Calculations on the aqueous speciation reaction [Si(C₂H₄NO₂)(OH)₃] + C₂H₅NO₂ = [Si(C₂H₄NO₂)₂(OH)₂] + H₂O (ligand, in any protonation state: glycinate) with PBE0-D3(BJ)/SMD//B3LYP-D4 with 12 explicit outer waters (remark: not checked against measurements, and ωB97M-V/SMD's mean absolute error on binding constants is 1.8 log units) yield a log10 of the equilibrium constant at 25 °C of 1.0.